Compound, Space group, Theory, Remark, Magnetic moment [μ_B/atom]
rhombohedral Co₃Al₃Cr₂O₁₂, R-3, r2SCAN+U, -, 0.00
Y2Tc3NiP4, P-4m2, r2SCAN+rVV10, the magnetic order is undecided, 0.00
orthorhombic ErPdB₄, Imma, DFT-r2SCAN, 4f moments left out, 0.00
orthorhombic Ca₂FeCrO₅, Ima2, r2SCAN+U, -, 0.00
SrCo2TeO6, P-31c, r2SCAN+U, -, 0.00
tetragonal Hf₂Os₅B₂, P4/mmm, DFT-r2SCAN, -, 0.01
K2PdP2, Cmcm, DFT-HSE06, -, 0.00
Sr2N3, P1, DFT-r2SCAN, -, 0.00